At the PBEsol on r²SCAN+rVV10 geometries level, rutile TiO2 with 1 Ga for Ti and 1 Ta for Ti in 8 formula units (lowest arrangement found, stress-free, space group Cm, the ideal rutile cell's axes a ≤ b) (remark: not checked against measurements) shows a mean Ta Born charge Z* parallel to a of 7.22 e, a mean Born charge of tantalum in the b direction of 7.22 e, a mean Ta Born charge Z* parallel to the c axis of 8.60 e, a mean O Born charge Z* parallel to a of -2.94 e, a mean Born charge of oxygen in the b direction of -2.94 e and a mean O Born charge Z* parallel to the c axis of -3.46 e. At the PBEsol on r²SCAN+rVV10 geometries level, anatase TiO2 with 1 In for Ti and 1 Ta for Ti in 8 formula units (lowest arrangement found, stress-free, space group P-42m, the ideal anatase cell's axes a ≤ b) (remark: not checked against measurements; its symmetry isn't settled) shows a mean Ta Born charge Z* parallel to a of 5.67 e, a mean Born charge of tantalum in the b direction of 5.67 e, a mean Ta Born charge Z* parallel to the c axis of 6.76 e, a mean O Born charge Z* parallel to a of -3.06 e, a mean Born charge of oxygen in the b direction of -3.06 e and a mean O Born charge Z* parallel to the c axis of -2.68 e.